Within PET-OMat-S (machine-learned potential), orthorhombic Ga2Al3N5 (No. 44) is found to have an incompressibility of 182 GPa. cubic IrGaGe (No. 216) was studied in HSE06, where its incompressibility equals 153 GPa.